Simulation summary

zinc oxide, Cu<sub>Zn</sub>-Na<sub>Zn</sub> pair, charge state 0, Cs symmetry by DFT (r2SCAN) -> ⟨d(Na–O)⟩ over 4 O neighbors of the defect Na 2.191 angstrom, total magnetic moment (spin contribution) 2 μB